A-lanthanum sesquioxide, Znᵢ defect, Δμi = 0 for all elements, relative to the elemental phases by rev-vdW-DF2 with HSE06 band edges (remark: a lower state may be missing; not checked against measurements) -> formation energy (EF = Eg/2) 2.60 eV, favoured charge state with the Fermi energy at the middle of the band gap 2 e